germanium, point defect Ag_Ge, at the measured lattice, charge -2, spin 1/2, about Cs symmetry, nucleus: Ge with 4 Ge at 2.44 to 2.46 Å, 2.44 Å from the atom with the most spin, mean of 2 alike / r2SCAN on HSE06 geometries (remark: probably depends on the cell's size; sensitive to the k-mesh; the isotropic part lacks core polarization) / isotropic component of the germanium-73 hyperfine tensor: -7.72 MHz / ⁷³Ge axial hyperfine parameter b (defined by A∥ = a + 2b): -1.38 MHz